{"compound": "C₂₀H₄₀CoN₄O₁₂", "space_group": "P1̄", "method": "r2SCAN+rVV10", "stiffness coefficient c44 [GPa]": 3.0, "stiffness coefficient c55 [GPa]": 5.7, "stiffness coefficient c66 [GPa]": 3.4, "stiffness coefficient c14 [GPa]": 2.1, "stiffness coefficient c15 [GPa]": 0.8, "stiffness coefficient c16 [GPa]": -0.3}
{"compound": "LaYIr₂P₂O₂", "space_group": "P4mm", "method": "DFT (r2SCAN)", "electric field gradient (EFG) Vzz at lanthanum nuclei [×10²¹ V/m²]": 0.92, "lanthanum electric field gradient (EFG) asymmetry parameter": 0.00, "La quadrupolar coupling constant CQ (absolute value) [MHz]": 4.59, "frequency of the uppermost La NQR line [MHz]": 0.984, "electric field gradient (EFG) Vzz at yttrium nuclei [×10²¹ V/m²]": 7.31, "yttrium electric field gradient (EFG) asymmetry parameter": 0.00}